YAgGa (P-62m) by DFT (r2SCAN) -> field gradient Vzz (Y) -3.92 ×10²¹ V/m², field gradient's asymmetry (Y) 0.75, field gradient Vzz (Ag) 2.17 ×10²¹ V/m², field gradient's asymmetry (Ag) 0.56